Q: What does TM give for the (110) surface of PdAg4Sn (space group C2/m) (7.6 Å film)?
A: The DOS near EF (about ±0.2 eV) is 0.349 states/eV per atom.

Q: What does HSE give for Ca4PdPt3In2 (space group P1)?
A: The DOS near EF (about ±0.4 eV) is 0.302 states/eV per atom and the energy of mixing ΔE_mix (reference states: Ca2Pt2In and Ca2Pd2In, both in space group C2/c) is -1.395 meV/atom.

Q: What does TPSS give for SrCaMg4As2P2 (space group Cmmm) (remark: doubtful: the cell and its end members may not have kept one structure)?
A: The energy of mixing ΔE_mix (reference states: SrMg2AsP and CaMg2AsP, both in space group Cmmm) is 1.630 meV/atom.

Q: What does DFT-LDA give for CaClInO2 (space group C2/m, No. 12) (remark: doubtful)?
A: The hole effective mass mh* harmonically averaged over directions is 3.683 mₑ.

Q: What does PET-MAD-S 1.6 (machine-learned potential) give for a neutral Mo-on-Zr antisite in Ge6MoZr2 (space group C222, No. 21) (36-atom cell, from the pure elements)?
A: The defect formation energy is 1.37 eV.

Task: estimate the PET-OMat-S (machine-learned potential) result for Al3As2PS3Zn3 (space group Cm, No. 8).
Answer: formation enthalpy -0.68 eV/atom

Task: estimate the r²SCAN result for AgAuAl (space group Fmm2).
Answer: DOS near EF (about ±0.4 eV) 0.226 states/eV per atom and energy of mixing ΔE_mix (reference states: Au2Al and Ag2Al, both in space group I4/mmm) -28.05 meV/atom

Task: estimate the r²SCAN result for HgMgO2 (space group C2/c, No. 15).
Answer: average electron effective mass 0.49 mₑ

Task: estimate the HSE result for Ag3Ca2Mg (10-10) (space group P-3m1, No. 164) (8.7 Å film).
Answer: work function 3.19 eV

Task: estimate the HSE result for the (010) surface of PdNiGe2 (space group P21/m) (3.5 Å film).
Answer: work function 5.09 eV

Task: estimate the DFT-LDA result for a neutral Zr-on-Zn antisite in Cu2ZnZr (space group Fm-3m, No. 225) (32-atom cell, from the pure elements) (remark: doubtful: it includes the strain energy of another functional's geometry).
Answer: defect formation energy 1.36 eV

Task: estimate the HSE result for Mo3Ru12V (space group Imm2, No. 44) (remark: doubtful: it includes the strain energy of another functional's geometry).
Answer: energy of mixing ΔE_mix (reference states: VRu3 and MoRu3, both in space group P63/mmc) 10.92 meV/atom

Task: estimate the WC result for LaNi2BiAs (space group P4/nmm) (remark: doubtful: it includes the strain energy of another functional's geometry).
Answer: formation enthalpy -0.67 eV/atom

Q: What does SevenNet-l3i5 (machine-learned potential) give for Co2InLa10Sn (space group I4/mmm, No. 139)?
A: The ω_max(Γ) of the simulation cell is 105.0 cm^-1.

Task: estimate the PBEsol+U result for Ba2UCoO6 (space group Fm-3m) (remark: doubtful).
Answer: DOS near EF (about ±0.4 eV) 0.395 states/eV per atom and spin polarisation in the vicinity of the Fermi level -89.47 %

Q: What does MACE-MPA-0 (machine-learned potential) give for a Mo-on-Ta substitution (site 1 of 4) in C4SiTa4Ti3 (space group P3m1, No. 156) (1 in 16)?
A: The energy of substitution is 0.21 eV.